SrLa2As2 (P4/mbm, tetragonal) by r²SCAN+rVV10 => La 5d PDOS per atom integrated over occupied states 2.1, La 4f PDOS per atom integrated over occupied states 0.2, EF-referenced center of mass of the occupied La 4f partial DOS -1.73 eV, As 4s PDOS per atom integrated over occupied states 1.6, EF-referenced center of mass of the occupied As 4s partial DOS -10.44 eV, As 4p PDOS per atom integrated over occupied states 4.0
Lu2Pd2O7 (Fd-3m, cubic) by r2SCAN => Lu 5d PDOS per atom integrated over occupied states 1.1, occupied Lu 5d band center relative to the valence band maximum -3.23 eV, Lu 4f PDOS per atom integrated over occupied states 14, occupied Lu 4f band center relative to the valence band maximum -2.08 eV, Pd 4d PDOS per atom integrated over occupied states 7.9, occupied Pd 4d band center relative to the valence band maximum -3.46 eV
Sn2TaNbSe4 (P-6m2, hexagonal) by r2SCAN => Nb 4d PDOS per atom integrated over occupied states 4.3, EF-referenced center of mass of the occupied Nb 4d partial DOS -2.72 eV, Se 4p PDOS per atom integrated over occupied states 4.4, EF-referenced center of mass of the occupied Se 4p partial DOS -3.68 eV
Rb2Nb6VCl18 (R-3) by r²SCAN+U => Cl 3p PDOS per atom integrated over occupied states 5.4, occupied Cl 3p band center relative to the valence band maximum -4.32 eV
Sc2Pt4AlGe (Amm2, orthorhombic) by r2SCAN => Ge 4s PDOS per atom integrated over occupied states 1.5, EF-referenced center of mass of the occupied Ge 4s partial DOS -9.53 eV, Ge 4p PDOS per atom integrated over occupied states 2.9, EF-referenced center of mass of the occupied Ge 4p partial DOS -4.41 eV
Nb2Co3Ge (P63/mmc, hexagonal) by r2SCAN => Ge 4p PDOS per atom integrated over occupied states 3.2, EF-referenced center of mass of the occupied Ge 4p partial DOS -4.24 eV
Ta4NiGe (I422) by r2SCAN => Ta 5d PDOS per atom integrated over occupied states 4.0, EF-referenced center of mass of the occupied Ta 5d partial DOS -2.18 eV, Ni 3d PDOS per atom integrated over occupied states 8.7, EF-referenced center of mass of the occupied Ni 3d partial DOS -2.56 eV, Ge 4s PDOS per atom integrated over occupied states 1.2, EF-referenced center of mass of the occupied Ge 4s partial DOS -10.07 eV
CoGeOSe (Pca21, orthorhombic) by r2SCAN => Co 3d PDOS per atom integrated over occupied states 7.4, occupied Co 3d band center relative to the valence band maximum -2.47 eV, Ge 4s PDOS per atom integrated over occupied states 1.6, occupied Ge 4s band center relative to the valence band maximum -5.79 eV, Ge 4p PDOS per atom integrated over occupied states 1.4, occupied Ge 4p band center relative to the valence band maximum -3.49 eV
ordered AgTe0.5S0.5 (P1, triclinic) by r²SCAN+rVV10 => Ag 4d PDOS per atom integrated over occupied states 9.8, occupied Ag 4d band center relative to the valence band maximum -4.19 eV, Te 5s PDOS per atom integrated over occupied states 1.9, occupied Te 5s band center relative to the valence band maximum -11.47 eV, Te 5p PDOS per atom integrated over occupied states 4.2, occupied Te 5p band center relative to the valence band maximum -3.26 eV
La3Ir2Si4 (C2/m, monoclinic) by r2SCAN => Si 3p PDOS per atom integrated over occupied states 2.9, EF-referenced center of mass of the occupied Si 3p partial DOS -3.12 eV
Y5Cu2Bi (I4/mcm) by r2SCAN => Bi 6p PDOS per atom integrated over occupied states 3.8, EF-referenced center of mass of the occupied Bi 6p partial DOS -3.01 eV
AgCr2PaO8 (I-4m2, tetragonal) by r2SCAN => Ag 4d PDOS per atom integrated over occupied states 9.8, occupied Ag 4d band center relative to the valence band maximum -2.18 eV, Cr 3d PDOS per atom integrated over occupied states 3.9, occupied Cr 3d band center relative to the valence band maximum -4.95 eV, Pa 6d PDOS per atom integrated over occupied states 1.6, occupied Pa 6d band center relative to the valence band maximum -5.20 eV
SrPdIO6 (C2, monoclinic) by r2SCAN => Pd 4d PDOS per atom integrated over occupied states 8.1, occupied Pd 4d band center relative to the valence band maximum -3.36 eV, I 5p PDOS per atom integrated over occupied states 1.4, occupied I 5p band center relative to the valence band maximum -7.45 eV, O 2p PDOS per atom integrated over occupied states 4.9, occupied O 2p band center relative to the valence band maximum -3.80 eV
BaPd5Ge3 (Cmcm, orthorhombic) by r2SCAN => Ge 4p PDOS per atom integrated over occupied states 2.9, EF-referenced center of mass of the occupied Ge 4p partial DOS -3.40 eV
Ca2Rh4GeP3 (P-4m2, tetragonal) by r2SCAN => P 3p PDOS per atom integrated over occupied states 3.7, EF-referenced center of mass of the occupied P 3p partial DOS -4.68 eV
FePtAs6 (C2/m, monoclinic) by r2SCAN => Fe 3d PDOS per atom integrated over occupied states 7.1, occupied Fe 3d band center relative to the valence band maximum -2.03 eV, Pt 5d PDOS per atom integrated over occupied states 8.6, occupied Pt 5d band center relative to the valence band maximum -5.01 eV, As 4s PDOS per atom integrated over occupied states 1.7, occupied As 4s band center relative to the valence band maximum -11.69 eV